According to optB86b-vdW, SbNiS3 in C2/m has a density of states within about 0.2 eV of the Fermi level of 0.497 states/eV per atom.
According to AM05, AgRu in P-6m2 has a density of states within about 0.2 eV of the Fermi level of 1.412 states/eV per atom, a mean Fermi velocity of 3.439 10⁵ m/s and a largest spin moment on one atom of 0.000 μB.
According to GGA-PBEsol, Pt4SiGe3 in Pm (biaxially strained by -2.4% in the (001) plane) has a density of states within about 0.2 eV of the Fermi level of 0.479 states/eV per atom.
According to r²SCAN, RhCo in R-3m has a density of states within about 0.2 eV of the Fermi level of 1.057 states/eV per atom, a mean Fermi velocity of 4.143 10⁵ m/s, a spin polarisation near the Fermi level of -63.34 % and a largest spin moment on one atom of 2.150 μB.
According to WC, Ti2TaMoSi4 in Pmm2 (biaxially strained by -1.5% in the (001) plane) has a density of states within about 0.2 eV of the Fermi level of 0.467 states/eV per atom.
According to GGA-PBEsol, Ru2CuAl in Pmn21 (+4.5% biaxial strain in the (001) plane, other dimensions held) has a density of states within about 0.2 eV of the Fermi level of 1.025 states/eV per atom, an energy relative to the unstrained cell of 72.93 meV/atom and a mean in-plane stress, positive in tension of 17.94 GPa.
According to r²SCAN, Ti2CdN2 in P4mm (at a pressure of 10 GPa) has a density of states within about 0.2 eV of the Fermi level of 0.400 states/eV per atom.
According to DFT-LDA, ZrNb3Al2C2 in P3m1 has a density of states within about 0.2 eV of the Fermi level of 0.399 states/eV per atom.
According to r²SCAN, RuPdNi2Ge4 in Pm ((001) plane strained biaxially by -2.25%, remaining dimensions unchanged) has a density of states within about 0.2 eV of the Fermi level of 0.289 states/eV per atom, an energy relative to the unstrained cell of 18.08 meV/atom and a mean in-plane stress, positive in tension of -9.307 GPa.
According to GGA-PBEsol, Ag3Au5 in I4/mmm (+1% biaxial strain in the (110) plane) (remark: doubtful: the k-mesh, or the interpolation on it, may be too coarse) has a density of states within about 0.2 eV of the Fermi level of 0.272 states/eV per atom.
At the GGA-PBEsol level, Cd3Zn3C2Te2 in Cmm2 shows a density of states within about 0.2 eV of the Fermi level of 0.244 states/eV per atom.
At the GGA-PBEsol level, ZrVCSn in P3m1 shows a density of states within about 0.2 eV of the Fermi level of 1.155 states/eV per atom and a mean Fermi velocity of 1.945 10⁵ m/s.